First-principles data

Compound; Symmetry; Case; Method; Remark; Result
MnCoIrGe; P4/nmm; -; r2SCAN; -; cell volume per atom 13 A^3/atom
K2As3; Fmmm; -; PBE; -; net magnetic moment μ 0.0 μB/atom
RbKLiAlF6; F-43m; -; r2SCAN; -; net magnetic moment μ 0.0 μB/atom
AuCOCl; Cmcm; -; r2SCAN+rVV10; -; net magnetic moment μ 0.0 μB/atom
NaLiUF8; I-4; -; r2SCAN+U; -; "mass density 4.81 g/cc; decomposition energy ΔEd (compound minus competing phases) -6 meV/atom"
K3NiO3; C2/m; -; r2SCAN; -; "mass density 3.07 g/cc; decomposition energy ΔEd (compound minus competing phases) -32 meV/atom; E_coh 3.60 eV atom⁻¹"
CsVF3; R-3m; -; r2SCAN+U; -; "mass density 4.78 g/cc; decomposition energy ΔEd (compound minus competing phases) -16 meV/atom"
VCr2B2C; Cmmm; ISPIN = 1; r2SCAN; -; "shear modulus G 215 GPa; Young's modulus E 526 GPa"
CdClF; P2_13; -; BEEF-vdW; -; calculated band gap Eg 2.8 eV
RbNdTe2; R-3m; -; r2SCAN; 4f moments left out; net magnetic moment μ 0.0 μB/atom
MnGeO4; Pmn21; -; r2SCAN+U; -; "mass density 5.71 g/cc; decomposition energy ΔEd (compound minus competing phases) -1 meV/atom"
NaV4O10; P2_1/m; -; r2SCAN+U; -; "maximum local moment m_max 0.36 Bohr magnetons; saturation magnetization 0.06 T; energy change from FM to the most stable non-FM ordering 2 meV per magnetic atom"